Computed values

crystal	system	functional	remark	energy barrier, largest rise from a minimum to a saddle point [eV]	transition-state energy relative to the separated reactants [eV]	E$_{b}$,rev (largest rise from a minimum to a transition state) [eV]	overall activation energy (maximum energy increase from any state to any later state, including desorption) [eV]
α-cristobalite SiO2(101) with 4.9 single silanols per nm²	reaction O-H* + Al2Me6 → O-Al2Me5* + CH4 (first ligand exchange), 1.63 nm² cell	HSE06-D3(BJ)//r²SCAN+rVV10 with a ωB97M-V cluster correction	r2SCAN+rVV10 missed its lab check on barriers	0.65	-0.19	2.58	0.65